ωB97X-D3(BJ) gives the ligand-exchange pathway from MoI4 + SiH(CH3)3 to MoHI3 + SiI(CH3)3 in the gas phase a Mo-H distance (new bond, first product) of 1.65 angstrom, a Mayer bond order of the new Mo-H bond in the first product of 0.97, a partial atomic charge (Hirshfeld) on Mo in product 1 of 0.36 e, a length of the newly formed Si–I bond in the second product of 2.45 angstrom, a Mayer's bond order for the new silicon-iodine bond in the second-listed product of 1.06 and a q_Hirshfeld(Si) in product 2 of 0.35 e.

ωB97X-D3(BJ) gives the gas-phase protolysis MoHCp(CO)3 + HCOOH → Mo(HCOO)Cp(CO)3 + H2 a Mo–H bond distance (reacting bond, first reactant) of 1.70 angstrom, a Mayer bond order of the first reactant's reacting molybdenum–hydrogen bond of 0.72, a q_Hirshfeld(Mo) in the first reactant of 0.30 e, a second reactant's reacting H–O bond length of 0.97 angstrom and a BO_Mayer(H–O) of the reacting bond in reactant 2 of 0.95.